Calculations on a short-circuited RuO2(110)/P4mm-BaTiO3(001)/RuO2(110) heterostructure with O-terminated RuO2 at both interfaces (11 cation planes thick, ending in TiO2, rutile RuO2 strained to fit the film, abrupt single-domain model) with r2SCAN+rVV10 (remark: not checked against measurements; sensitive to spin) yield an out-of-plane E-field in the film (negative if depolarizing) of 0.0 MV/cm.